Computed values

F_i defect in amorphous In-Zn oxide, cation ratio In:Zn = 1:2 (mean over sites) was studied in r²SCAN + transition-state theory (remark: a learned potential made the glass; not checked against measurements; a lower hop is often missed; one hop doesn't show how mobile it is), where its log10(rate/s⁻¹) of the lowest-barrier F hop to a new site, q = -1, T = 100 °C equals -0.2, its log10(rate/s⁻¹) of the lowest-barrier F hop to a new site, q = -1, T = 250 °C equals 3.6 and its log10(rate/s⁻¹) of the lowest-barrier F hop to a new site, q = -1, T = 400 °C equals 5.7.
interstitial H in amorphous In-Si-Zn oxide (In:Si:Zn = 3:1:2) (mean over sites) was studied in r²SCAN + transition-state theory (remark: a learned potential made the glass; not checked against measurements; in r2SCAN it would probably ionise first at some sites), where its log10 of the hop rate (s⁻¹) for the lowest-barrier H jump between metal atoms, charge state -1, 100 °C equals 1.6, its log10 of the hop rate (s⁻¹) for the lowest-barrier H jump between metal atoms, charge state -1, 250 °C equals 4.9 and its log10 of the hop rate (s⁻¹) for the lowest-barrier H jump between metal atoms, charge state -1, 400 °C equals 6.7.
Within HSE06 (relaxed in HSE06) + transition-state theory with r²SCAN prefactors, chlorine incorporated in place of oxygen in an amorphous In-Ga-O network (In-to-Ga ratio of 1 to 5) (mean over sites) (remark: a learned potential made the glass; not checked against measurements; a lower hop is often missed; one hop doesn't show how mobile it is) is found to have a log10(rate/s⁻¹) of the lowest-barrier Cl hop to a new site, q = +1, T = 100 °C of -14.9, a log10(rate/s⁻¹) of the lowest-barrier Cl hop to a new site, q = +1, T = 250 °C of -6.9 and a log10(rate/s⁻¹) of the lowest-barrier Cl hop to a new site, q = +1, T = 400 °C of -2.4.